## amorphous HfO₂ with a surface OH density of 6.7 nm⁻², O atom (in C9H21O3Ti; bonded to C and Ti, and to Hf of the surface) of the adsorbed product of the step O-H* + Ti(OiPr)4 → O-Ti(OiPr)3* + iPrOH, coverage 0.84 per nm²
HSE06 ΔSCF on r2SCAN+rVV10 geometries results
remark: not checked against measurements; one small patch, and a learned potential made the glass; the product may have lower forms
ΔBE of O 1s with respect to O bonded to C and Ti in isolated gas-phase titanium tetraisopropoxide: -0.78 eV

## amorphous In-Ga-Zn-O (In:Ga:Zn = 3:1:1), O atom (neighbours Ga at 1.97 Å (which has 5 O), In at 2.13 Å (6 O), In at 2.13 Å (6 O), In at 2.60 Å (5 O); 2.71 Å from the defect) at an O vacancy holding two H (charge 0; as two H on metals; the missing O was bonded to 4 In; nearest metals In at 2.1 Å, In at 2.2 Å, In at 2.4 Å, In at 2.6 Å and In at 3.8 Å)
HSE06 ΔSCF on r2SCAN geometries results
remark: not checked against measurements; a learned potential made the glass; the structure isn't a minimum in HSE06
O 1s BE shift vs. mean O BE of the defect-free film: -0.42 eV